CdNaKTe$_{2}$ (No. 62) was studied in r2SCAN+rVV10, where its magnetic moment equals 0.00 μ_B/atom.